Simulation summary

baddeleyite (ZrO2), carbon in an interstitial position, charge +1, spin 1/2, about C1 symmetry, nucleus: O with 3 Zr at 2.02 to 2.13 Å, 2.56 Å from the atom with the most spin by r2SCAN on HSE06 geometries (remark: this charge is never the stable one; the sign means little, as η is near 1) => quadrupole coupling eQVzz/h of ¹⁷O -0.74 MHz
InGaZnO4 [#10], cobalt at the gallium position, Ga and Zn ordered in rows, charge +1, spin 3/2, about Cs symmetry, nucleus: O with 1 Ga at 1.93 Å, 1 Co at 1.96 Å and 2 Zn at 2.03 Å, 1.96 Å from the atom with the most spin by r2SCAN on HSE06 geometries (remark: the ground state is unsure) => quadrupole coupling eQVzz/h of ¹⁷O -3.09 MHz, net spin on the atom (in its Voronoi cell) -0.058 electrons
o-HfO2 [#29], oxygen interstitial, charge +1, spin 1/2, about C1 symmetry, nucleus: O with 1 O at 1.32 Å and 3 Hf at 2.15 to 2.85 Å, part of the defect, 1.32 Å from the atom with the most spin by r2SCAN on HSE06 geometries (remark: this charge is never the stable one; the electron may be partly the host's own) => quadrupole coupling eQVzz/h of ¹⁷O -14.6 MHz, net spin on the atom (in its Voronoi cell) 0.314 electrons
α-quartz SiO2 [#154], nitrogen-hydrogen pair (N_{O}–H_{i}), charge +1, spin 1/2, about C1 symmetry, nucleus: O with 2 Si at 1.58 to 1.63 Å, 2.7 Å from the atom with the most spin by r2SCAN on HSE06 geometries => quadrupole coupling eQVzz/h of ¹⁷O -5.00 MHz, net spin on the atom (in its Voronoi cell) 0.042 electrons
wurtzite ZnO [P63mc], Ru on Zn's site, charge +3, spin 1/2, about Cs symmetry, nucleus: O with 1 Ru at 1.77 Å and 2 Zn at 2.17 Å, 1.77 Å from the atom with the most spin by HSE06 hybrid DFT (remark: the sign means little, as η is near 1) => quadrupole coupling eQVzz/h of ¹⁷O -4.44 MHz, field-gradient asymmetry η 0.92
anatase TiO2, missing titanium atom, charge -1, spin 1/2, about Cs symmetry, nucleus: O with 1 O at 1.31 Å and 1 Ti at 2.04 Å, part of the defect and with the most spin by r2SCAN on HSE06 geometries (remark: this charge is never the stable one; the state is in doubt; the sign means little, as η is near 1) => quadrupole coupling eQVzz/h of ¹⁷O 13.1 MHz
monoclinic Ga2O3, cobalt at the gallium position, charge -1, spin 3/2, on the Ga site with 6 O at a mean 2.00 Å, about Cs symmetry, nucleus: O with 2 Ga at 1.80 to 1.89 Å and 1 Co at 2.05 Å, 2.05 Å from the atom with the most spin, mean of 2 alike by r2SCAN on HSE06 geometries (remark: the sign means little, as η is near 1) => quadrupole coupling eQVzz/h of ¹⁷O -4.20 MHz
diamond (C), substitutional oxygen, charge -1, spin 1/2, about Cs symmetry, nucleus: O with 2 C at 1.39 Å, part of the defect, 2.03 Å from the atom with the most spin by r2SCAN on HSE06 geometries => quadrupole coupling eQVzz/h of ¹⁷O -12.4 MHz, net spin on the atom (in its Voronoi cell) 0.094 electrons
alpha-Al2O3, tungsten in an interstitial position, charge +1, spin 1/2, about Ci symmetry, nucleus: O with 4 Al at 1.86 to 2.22 Å and 1 W at 2.13 Å, 2.13 Å from the atom with the most spin, mean of 2 alike by r2SCAN on HSE06 geometries => quadrupole coupling eQVzz/h of ¹⁷O -1.37 MHz, net spin on the atom (in its Voronoi cell) 0.051 electrons